Relaxed structures from a DFT study of Ca on Ga's site at the threading screw (c-type) dislocation in GaN (P63mc)

They can include metastable forms and reference structures, such as a clean host or a free molecule. Learned potentials proposed many of the starting structures, and made any amorphous part.

The defect in the dipole's cell (CaGa335N336, charge -1), relaxed in r2SCAN:
672
Lattice="17.5781 -19.2567 2.5678 20.6375 19.2567 -2.5087 0 0 10.3674" pbc="T T T"
N 15.39 13.301 -1.399
N 16.977 10.528 -1.341
N 23.317 10.563 -1.302
N 24.901 13.328 -1.288
N 20.144 10.551 -1.242
N 18.557 13.313 -1.189
N 21.729 13.323 -1.156
N 23.304 16.092 -0.983
Ga 13.751 8.703 -0.924
Ga 26.523 8.728 -0.888
N 20.139 16.083 -0.934
Ga 15.352 11.455 -0.814
Ga 15.345 5.951 -0.661
Ga 24.92 5.99 -0.679
Ga 16.944 8.702 -0.685
Ga 23.33 8.729 -0.667
Ga 24.928 11.475 -0.73
Ga 20.136 8.718 -0.598
Ga 18.538 11.463 -0.619
Ga 21.733 11.471 -0.594
Ga 16.944 14.223 -0.581
Ga 18.543 5.962 -0.51
Ga 21.733 5.978 -0.513
Ga 20.131 14.213 -0.453
Ga 23.325 14.221 -0.504
Ga 16.953 3.214 -0.328
Ga 20.144 3.224 -0.279
Ga 23.326 3.242 -0.347
N 4.252 3.24 -0.246
Ga 18.537 16.961 -0.227
Ga 21.715 16.965 -0.214
Ga 12.198 0.463 0.021
Ga 15.385 0.468 -0.008
Ga 18.569 0.471 0.003
Ga 21.742 0.481 0.01
Ga 24.889 0.509 -0.015
N 32.814 3.216 0.011
N 7.496 3.228 0.062
N 9.265 0.388 0.236
Ga 2.635 2.288 0.238
Ga 23.388 -2.265 0.379
Ga 5.829 2.285 0.357
Ga 34.469 2.274 0.395
N 28.298 -3.171 0.476
Ga 13.825 -2.282 0.482
N 9.051 5.945 0.503
N 31.23 5.965 0.476
Ga 26.595 -2.247 0.611
Ga 31.253 2.222 0.634
N 29.582 3.206 0.636
N 10.618 8.697 0.693
N 29.657 8.73 0.736
Ga 24.984 -5.02 0.777
N 8.951 -3.147 0.778
N 10.74 3.212 0.809
N 7.434 -5.926 0.922
Ga 12.244 -5.023 0.909
Ga 10.636 -2.243 0.94
Ga 9.051 2.385 0.875
Ga 7.393 5.03 0.875
Ga 32.87 5.012 0.855
N 28.067 5.963 0.927
N 12.222 5.942 0.97
N 13.793 8.695 1.033
Ga 10.651 -7.771 1.143
Ga 26.568 -7.783 1.077
Ga 8.985 7.776 1.148
N 26.488 8.731 1.068
N 15.399 11.432 1.138
Ga 28.171 -4.994 1.17
N 24.903 11.496 1.226
N 5.821 -3.166 1.32
N 26.491 3.178 1.332
Ga 29.715 5.012 1.309
N 15.372 5.919 1.296
N 24.902 5.958 1.275
N 16.968 8.682 1.268
N 23.315 8.722 1.287
N 18.558 11.467 1.335
Ga 29.748 -7.777 1.431
Ga 9.065 -4.985 1.365
N 31.459 -3.122 1.397
N 13.8 3.136 1.437
Ga 10.584 5.024 1.391
N 18.553 5.931 1.444
N 21.73 5.948 1.441
N 20.14 8.707 1.355
N 21.729 11.48 1.359
N 16.991 14.237 1.374
Ga 7.48 -7.772 1.5
N 34.555 -3.155 1.54
Ga 12.165 7.788 1.533
Ga 28.116 7.798 1.544
N 20.146 14.238 1.501
N 23.314 14.252 1.451
Ga 29.801 -2.187 1.618
N 16.971 3.165 1.629
N 23.331 3.184 1.61
Ga 13.76 10.541 1.639
Ga 31.363 -5.009 1.729
N 7.166 -0.372 1.668
N 28.26 0.356 1.716
N 20.152 3.178 1.677
Ga 26.525 10.564 1.717
N 18.564 17.002 1.727
N 21.724 17.004 1.74
Ga 5.879 -5.032 1.788
N 4.169 -0.392 1.812
Ga 28.127 2.295 1.831
Ga 26.53 5.056 1.81
Ga 15.347 7.784 1.835
Ga 24.931 7.811 1.847
Ga 15.392 13.25 1.83
Ga 7.4 -2.253 1.893
N 1.032 -0.408 1.863
N 36.082 -0.404 1.935
N 32.904 -0.344 1.884
N 15.413 0.395 1.948
N 24.977 0.414 1.95
Ga 13.752 5.028 1.866
Ga 16.953 10.526 1.888
Ga 23.334 10.56 1.928
Ga 24.931 13.317 1.94
N 12.252 0.29 1.976
N 18.587 0.418 1.959
N 21.773 0.425 1.968
Ga 18.546 7.79 1.995
Ga 21.738 7.806 2
Ga 20.14 10.549 1.988
Ga 18.543 13.293 2.044
N 29.558 -0.267 2.064
Ga 12.229 2.22 2.054
Ga 16.95 5.042 2.095
Ga 23.338 5.059 2.081
Ga 21.735 13.303 2.074
Ga 4.255 -2.281 2.194
Ga 32.951 -2.262 2.215
N 2.623 2.352 2.194
Ga 20.146 5.051 2.161
Ga 23.327 16.056 2.244
N 15.41 -16.013 2.314
N 18.616 -16.019 2.257
N 17.013 -2.336 2.277
N 20.203 -2.326 2.258
N 23.404 -2.322 2.336
Ga 8.807 0.344 2.311
Ga 15.38 2.289 2.316
Ga 24.941 2.313 2.276
N 5.806 2.378 2.307
Ga 20.134 16.044 2.293
N 13.836 -2.361 2.434
Ga 18.564 2.3 2.395
Ga 21.752 2.308 2.392
N 34.453 2.362 2.355
N 17.006 -13.284 2.507
N 20.214 -13.284 2.514
N 18.61 -5.071 2.483
N 21.807 -5.065 2.529
N 18.609 -10.547 2.608
N 17.009 -7.813 2.631
N 20.21 -7.807 2.616
N 15.417 -5.08 2.584
N 26.639 -2.346 2.584
Ga 2.604 0.462 2.597
Ga 5.719 0.472 2.589
N 31.232 2.44 2.632
N 13.791 -13.29 2.659
N 23.425 -13.292 2.693
N 15.403 -10.552 2.687
N 21.814 -10.548 2.684
N 25.005 -5.056 2.731
Ga 17.005 -0.452 2.699
Ga 20.183 -0.445 2.699
Ga 23.374 -0.432 2.725
Ga 26.584 -0.433 2.742
Ga 34.496 0.458 2.7
Ga 37.661 0.455 2.678
Ga 31.382 0.556 2.689
Ga 17.018 -16.972 2.81
N 13.812 -7.816 2.796
N 23.41 -7.804 2.752
Ga 13.846 -0.458 2.753
N 8.965 2.269 2.83
N 7.42 5.056 2.828
N 32.85 5.084 2.811
N 25.014 -10.555 2.916
N 12.2 -10.538 2.912
N 12.232 -5.091 2.861
N 10.681 -2.421 2.9
N 26.598 -7.804 3.032
Ga 18.613 -3.201 2.976
Ga 21.798 -3.191 3.009
Ga 4.202 3.211 2.98
Ga 15.421 -14.223 3.132
Ga 18.608 -14.221 3.065
N 10.61 -7.772 3.1
N 28.202 -5.067 3.131
Ga 15.443 -3.21 3.066
Ga 10.719 -0.535 3.108
N 9.026 7.759 3.106
Ga 21.793 -14.221 3.15
Ga 17.016 -11.47 3.24
Ga 20.201 -11.466 3.242
Ga 17.026 -5.961 3.203
Ga 20.207 -5.952 3.18
Ga 24.995 -3.171 3.175
Ga 32.874 3.2 3.232
Ga 15.429 -8.721 3.343
Ga 18.613 -8.712 3.257
Ga 21.795 -8.708 3.322
Ga 23.389 -5.944 3.306
N 9.012 -4.992 3.326
Ga 7.377 3.176 3.274
N 29.634 5.038 3.271
Ga 13.827 -11.473 3.391
Ga 23.383 -11.469 3.403
N 29.786 -7.807 3.388
Ga 13.853 -5.975 3.385
Ga 12.303 -3.241 3.365
N 10.627 4.969 3.352
Ga 24.974 -8.713 3.535
N 7.436 -7.755 3.457
N 12.205 7.75 3.491
N 28.07 7.797 3.5
Ga 12.239 -8.707 3.572
Ga 26.56 -5.952 3.595
N 29.902 -2.455 3.571
N 13.793 10.529 3.595
Ga 10.65 -11.472 3.682
Ga 10.656 -5.935 3.728
N 31.422 -5.102 3.673
N 5.848 -4.981 3.747
Ga 28.176 -3.239 3.708
Ga 8.977 5.921 3.726
Ga 31.29 5.944 3.701
N 26.491 10.564 3.672
N 27.948 2.275 3.781
N 13.797 4.984 3.824
N 26.458 5.052 3.764
N 15.379 7.761 3.79
N 24.896 7.807 3.8
N 16.975 10.526 3.839
N 15.42 13.284 3.76
Ga 9.064 -8.698 3.902
Ga 28.152 -8.716 3.86
N 7.433 -2.172 3.852
Ga 29.635 3.21 3.872
N 18.558 7.775 3.947
Ga 10.569 8.693 3.918
N 20.144 10.552 3.941
N 23.316 10.564 3.882
N 24.901 13.328 3.896
Ga 29.745 -5.975 4.026
Ga 9.082 -3.166 3.983
N 12.242 2.176 3.999
Ga 10.566 3.138 4.001
N 16.967 5.011 4.05
N 23.304 5.041 4.034
N 21.727 7.795 3.953
Ga 29.704 8.718 3.963
N 18.555 13.315 4
N 21.728 13.324 4.028
Ga 7.48 -5.932 4.149
N 4.261 -2.233 4.15
N 20.141 5.026 4.113
N 33.011 -2.241 4.156
Ga 29.737 -0.657 4.158
N 24.868 2.284 4.227
Ga 12.155 5.933 4.197
Ga 28.109 5.971 4.155
N 20.125 16.086 4.247
N 23.3 16.092 4.201
N 15.382 2.247 4.27
N 18.557 2.265 4.349
N 21.724 2.276 4.346
Ga 13.752 8.702 4.262
Ga 26.523 8.727 4.296
Ga 31.408 -3.295 4.41
Ga 15.354 11.456 4.384
Ga 5.899 -3.178 4.545
N 2.649 0.502 4.549
N 5.851 0.533 4.521
Ga 15.345 5.951 4.523
Ga 24.92 5.991 4.504
Ga 16.945 8.701 4.498
Ga 23.329 8.729 4.517
Ga 24.927 11.475 4.454
N 31.329 0.436 4.636
N 37.681 0.496 4.633
Ga 26.498 3.264 4.558
Ga 20.136 8.718 4.586
Ga 18.536 11.462 4.564
Ga 21.732 11.471 4.589
Ga 16.932 14.213 4.617
N 13.775 -0.508 4.709
N 16.974 -0.49 4.653
N 20.153 -0.482 4.653
N 23.306 -0.479 4.677
N 26.389 -0.482 4.7
N 34.51 0.497 4.653
Ga 13.743 3.201 4.66
Ga 18.542 5.963 4.673
Ga 21.732 5.979 4.67
Ga 20.129 14.215 4.731
Ga 23.324 14.221 4.68
N 17.011 -16.912 4.768
Ga 34.538 -3.223 4.767
Ga 23.322 3.244 4.837
N 18.592 -3.228 4.93
Ga 7.507 -0.405 4.906
Ga 27.987 0.533 4.905
N 4.25 3.238 4.937
Ga 16.952 3.214 4.856
Ga 20.143 3.225 4.905
N 18.606 -14.173 5.019
N 15.39 -3.232 5.023
N 21.789 -3.226 4.964
Ga 4.259 -0.451 5.046
Ga 18.52 16.958 4.968
Ga 21.708 16.965 4.969
N 15.409 -14.173 5.087
N 21.801 -14.169 5.104
N 20.205 -5.966 5.134
N 24.985 -3.225 5.131
Ga 1.059 -0.461 5.092
Ga 32.903 -0.488 5.097
N 10.465 -0.407 5.089
N 17.006 -11.44 5.194
N 20.206 -11.439 5.195
N 18.607 -8.704 5.21
N 17.002 -5.968 5.157
Ga 36.09 -0.471 5.163
Ga 12.197 0.463 5.205
Ga 15.383 0.468 5.176
Ga 18.565 0.472 5.187
Ga 21.734 0.484 5.195
Ga 24.874 0.515 5.171
N 7.493 3.223 5.244
N 32.807 3.211 5.195
N 13.805 -11.441 5.346
N 15.403 -8.705 5.297
N 21.809 -8.708 5.275
N 13.795 -5.963 5.341
N 23.407 -5.969 5.262
N 12.167 -3.206 5.329
N 23.407 -11.453 5.357
N 9.263 0.386 5.42
Ga 2.633 2.287 5.422
Ga 15.421 -16.053 5.542
Ga 18.603 -16.05 5.486
N 12.199 -8.702 5.528
N 25.007 -8.725 5.491
Ga 17.003 -2.283 5.506
Ga 20.186 -2.279 5.486
Ga 5.826 2.283 5.541
N 10.608 -11.461 5.639
N 26.603 -5.967 5.554
Ga 23.365 -2.266 5.558
Ga 34.46 2.263 5.578
Ga 17.013 -13.3 5.737
Ga 20.194 -13.297 5.743
N 10.592 -5.935 5.687
Ga 18.607 -5.035 5.713
N 28.191 -3.185 5.651
Ga 13.824 -2.282 5.666
N 9.046 5.935 5.685
N 31.23 5.965 5.659
Ga 18.606 -10.544 5.838
N 28.189 -8.739 5.816
Ga 20.201 -7.788 5.846
Ga 15.424 -5.038 5.815
Ga 21.791 -5.03 5.758
Ga 26.522 -2.243 5.788
Ga 31.246 2.219 5.831
N 29.58 3.207 5.822
Ga 13.833 -13.301 5.885
Ga 23.375 -13.305 5.919
Ga 15.423 -10.548 5.916
Ga 21.791 -10.545 5.913
N 9.022 -8.699 5.859
Ga 17.016 -7.792 5.861
N 10.605 8.673 5.874
N 29.657 8.73 5.919
Ga 13.832 -7.792 6.027
Ga 23.385 -7.789 5.98
N 29.764 -5.973 5.967
Ga 24.969 -5.022 5.958
N 8.95 -3.147 5.962
N 10.738 3.208 5.992
Ga 32.869 5.01 6.037
Ga 24.975 -10.558 6.142
Ga 12.238 -10.547 6.139
N 7.433 -5.926 6.106
Ga 12.243 -5.023 6.093
Ga 10.635 -2.243 6.123
Ga 9.049 2.382 6.057
Ga 7.389 5.024 6.058
N 28.066 5.965 6.11
N 12.22 5.935 6.154
N 13.792 8.68 6.216
Ga 10.651 -7.772 6.326
Ga 26.562 -7.79 6.256
Ga 8.975 7.763 6.332
N 26.488 8.731 6.251
N 15.417 11.387 6.333
Ga 28.137 -5.009 6.362
N 31.384 -3.171 6.36
N 24.904 11.495 6.409
Ga 9.065 -4.985 6.549
N 5.819 -3.165 6.504
N 26.482 3.188 6.514
Ga 29.715 5.014 6.493
N 15.372 5.914 6.48
N 24.899 5.961 6.458
N 16.975 8.666 6.451
N 20.141 8.705 6.54
N 23.315 8.723 6.47
N 18.56 11.462 6.518
N 21.731 11.479 6.542
Ga 29.731 -7.8 6.625
Ga 29.689 -2.182 6.625
N 13.799 3.134 6.621
Ga 10.581 5.019 6.574
N 18.555 5.925 6.628
N 21.73 5.948 6.625
N 16.967 14.227 6.573
N 23.315 14.251 6.635
Ga 7.479 -7.772 6.683
N 34.536 -3.167 6.716
Ga 12.161 7.78 6.715
Ga 28.116 7.799 6.727
N 20.144 14.235 6.684
Ga 31.33 -5.081 6.823
N 16.971 3.163 6.813
N 23.328 3.186 6.794
Ga 13.755 10.528 6.813
N 7.164 -0.372 6.851
N 28.253 0.393 6.88
N 20.152 3.177 6.861
Ga 26.525 10.564 6.901
N 18.596 16.998 6.916
N 21.735 17.004 6.922
Ga 5.879 -5.032 6.972
N 1.027 -0.408 7.047
N 4.167 -0.391 6.996
Ga 28.117 2.314 7.015
Ga 13.751 5.026 7.05
Ga 26.526 5.062 6.995
Ga 15.348 7.779 7.018
Ga 24.93 7.813 7.031
Ga 15.356 13.218 6.998
Ga 7.399 -2.253 7.077
N 36.07 -0.407 7.121
N 32.878 -0.337 7.052
N 29.596 -0.175 7.113
N 15.412 0.394 7.131
N 18.585 0.418 7.143
N 24.974 0.418 7.134
Ga 16.965 10.507 7.073
Ga 23.335 10.56 7.112
Ga 24.932 13.316 7.124
N 12.25 0.289 7.16
N 21.77 0.426 7.152
Ga 12.229 2.218 7.238
Ga 18.55 7.783 7.179
Ga 21.739 7.805 7.184
Ga 20.142 10.548 7.172
Ga 18.535 13.292 7.224
Ga 16.95 5.04 7.279
Ga 20.147 5.048 7.345
Ga 23.337 5.06 7.265
Ga 21.735 13.301 7.257
N 18.613 -16.021 7.441
Ga 4.252 -2.28 7.378
N 20.192 -2.325 7.442
Ga 32.923 -2.267 7.364
N 2.621 2.351 7.378
Ga 23.333 16.056 7.428
N 15.402 -16.023 7.499
N 17.009 -2.336 7.461
N 23.375 -2.322 7.516
Ga 8.806 0.343 7.496
Ga 15.38 2.288 7.5
Ga 24.939 2.315 7.461
N 5.805 2.378 7.49
N 34.45 2.353 7.536
Ga 20.15 16.041 7.478
N 13.834 -2.361 7.618
Ga 18.563 2.3 7.579
Ga 21.751 2.309 7.577
N 17.003 -13.287 7.691
N 20.211 -13.286 7.697
N 18.606 -5.072 7.667
N 21.798 -5.066 7.713
N 13.789 -13.292 7.842
N 18.606 -10.549 7.792
N 17.007 -7.814 7.814
N 20.206 -7.809 7.799
N 15.415 -5.08 7.768
N 26.548 -2.34 7.752
Ga 2.602 0.461 7.781
Ga 5.718 0.473 7.773
N 31.236 2.461 7.833
N 23.422 -13.296 7.876
N 15.401 -10.553 7.87
N 21.81 -10.551 7.868
N 23.401 -7.809 7.935
N 24.985 -5.061 7.915
Ga 13.845 -0.459 7.937
Ga 17.004 -0.453 7.883
Ga 20.181 -0.445 7.883
Ga 23.372 -0.432 7.907
Ga 26.585 -0.434 7.934
Ga 34.481 0.443 7.898
Ga 37.655 0.453 7.863
Ga 31.388 0.58 7.891
Ga 17.016 -16.974 7.995
N 13.811 -7.816 7.98
N 12.232 -5.091 8.045
N 8.964 2.269 8.014
N 7.42 5.057 8.012
N 32.853 5.091 7.993
N 25.007 -10.563 8.098
N 12.199 -10.538 8.095
N 10.68 -2.422 8.083
Ga 18.606 -14.223 8.248
N 26.581 -7.821 8.212
Ga 18.608 -3.202 8.16
Ga 21.783 -3.192 8.194
Ga 4.202 3.211 8.164
Ga 15.417 -14.228 8.315
Ga 21.791 -14.224 8.334
N 10.61 -7.772 8.283
N 28.161 -5.096 8.316
Ga 15.441 -3.211 8.251
Ga 10.718 -0.535 8.292
N 9.028 7.762 8.291
Ga 17.014 -11.472 8.424
Ga 20.198 -11.468 8.426
Ga 18.61 -8.714 8.441
Ga 17.024 -5.962 8.387
Ga 20.201 -5.954 8.364
Ga 24.95 -3.176 8.364
Ga 32.883 3.211 8.418
Ga 15.428 -8.722 8.527
Ga 21.789 -8.712 8.506
Ga 23.377 -5.95 8.49
N 9.012 -4.992 8.51
Ga 12.302 -3.241 8.549
N 29.651 -2.415 8.474
Ga 7.377 3.177 8.458
N 10.627 4.968 8.536
N 29.634 5.044 8.454
Ga 13.826 -11.474 8.574
Ga 23.378 -11.474 8.587
N 29.745 -7.873 8.575
N 7.436 -7.755 8.64
Ga 13.852 -5.976 8.568
Ga 24.961 -8.723 8.718
N 31.396 -5.369 8.679
N 12.204 7.75 8.674
N 28.069 7.799 8.684
Ga 12.238 -8.708 8.755
Ga 26.534 -5.974 8.783
Ga 28.075 -3.25 8.842
N 13.794 10.527 8.773
Ga 10.651 -11.472 8.866
Ga 10.656 -5.936 8.912
N 5.849 -4.981 8.93
N 26.458 5.053 8.949
Ga 8.978 5.923 8.911
Ga 31.292 5.946 8.884
N 26.491 10.565 8.856
N 7.434 -2.172 9.035
N 27.953 2.28 8.967
N 13.796 4.984 9.008
N 15.379 7.762 8.975
N 24.896 7.807 8.985
Ga 9.065 -8.698 9.086
Ga 28.122 -8.748 9.05
Ga 29.638 3.215 9.054
N 18.558 7.775 9.132
N 21.727 7.794 9.137
Ga 10.573 8.699 9.105
Ga 29.704 8.718 9.146
Ga 29.726 -6.034 9.181
Ga 9.082 -3.166 9.167
Ga 29.671 -0.686 9.18
N 12.242 2.176 9.183
Ga 10.566 3.138 9.186
N 16.968 5.01 9.234
N 23.305 5.04 9.218
Ga 7.48 -5.932 9.333
N 4.266 -2.233 9.333
N 33.138 -2.146 9.274
N 20.141 5.025 9.298
Ga 28.109 5.972 9.339
N 24.873 2.283 9.412
Ga 12.155 5.933 9.381
N 15.383 2.246 9.454
N 18.558 2.264 9.533
N 21.727 2.274 9.53
Ca 31.268 -3.351 9.577
Ga 5.902 -3.177 9.729
N 2.652 0.503 9.733
N 5.853 0.535 9.705
Ga 26.503 3.262 9.743
N 16.977 -0.491 9.837
N 20.158 -0.483 9.838
N 31.31 0.4 9.833
N 34.522 0.525 9.848
N 37.686 0.498 9.816
Ga 13.743 3.201 9.843
Ga 34.54 -3.201 9.943
N 13.777 -0.509 9.893
N 23.317 -0.48 9.861
N 26.415 -0.479 9.897
N 17.009 -16.914 9.951
N 18.598 -3.227 10.115
Ga 7.508 -0.404 10.09
Ga 28.026 0.523 10.098
N 18.605 -14.174 10.203
N 15.392 -3.232 10.207
N 21.804 -3.223 10.152
Ga 4.261 -0.45 10.229
N 15.408 -14.175 10.27
N 21.801 -14.168 10.288
N 17.004 -5.967 10.341
N 20.209 -5.965 10.318
N 25.024 -3.219 10.329
Ga 1.062 -0.461 10.275
Ga 32.919 -0.497 10.273
Ga 36.092 -0.47 10.341
N 10.466 -0.406 10.273
N 17.006 -11.44 10.377
N 20.207 -11.439 10.379
N 18.608 -8.703 10.394
N 23.416 -5.966 10.447
N 23.408 -11.452 10.541
N 13.806 -11.438 10.529
N 15.404 -8.704 10.481
N 21.811 -8.706 10.46
N 13.796 -5.963 10.525
N 12.168 -3.206 10.512
Ga 15.418 -16.057 10.725
Ga 18.602 -16.051 10.67
N 12.2 -8.701 10.712
N 25.011 -8.722 10.676
N 26.621 -5.962 10.744
Ga 17.007 -2.283 10.69
Ga 20.195 -2.279 10.67
N 10.609 -11.459 10.823
Ga 17.013 -13.301 10.92
Ga 20.194 -13.296 10.927
N 10.592 -5.935 10.871
Ga 18.61 -5.035 10.897
Ga 21.798 -5.03 10.943
Ga 18.607 -10.544 11.022
N 9.022 -8.699 11.042
N 28.194 -8.731 11.009
Ga 17.018 -7.791 11.045
Ga 20.203 -7.788 11.03
Ga 15.425 -5.038 10.998
Ga 13.835 -13.298 11.069
Ga 23.376 -13.304 11.104
Ga 15.424 -10.546 11.1
Ga 21.792 -10.544 11.098
Ga 13.833 -7.792 11.21
Ga 23.389 -7.787 11.165
N 29.815 -5.938 11.16
Ga 24.977 -10.555 11.327
Ga 12.239 -10.546 11.323
